First-principles data

PBE+D3(BJ) gives HfZrCl8 (P-1) a formation energy of -1.93 eV per atom.